Computed values

Task: estimate the r2SCAN meta-GGA result for Pd3B (Imm2, orthorhombic).
Answer: rigidity modulus 42.4 GPa, modulus of elasticity 118 GPa, Poisson ratio (ν) 0.39, ρ 10.5 g cm⁻³, K 171 GPa and elastic anisotropy index Aᵁ 2.8
Experiment gives Pd3B (Pnma) a density of 10.925 g/cm³ (X-ray).

Task: estimate the r2SCAN meta-GGA result for La5Nb2O12 (C2/m).
Answer: rigidity modulus 55.8 GPa, modulus of elasticity 148 GPa, Poisson ratio (ν) 0.33, ρ 5.99 g cm⁻³, K 141 GPa and elastic anisotropy index Aᵁ 0.16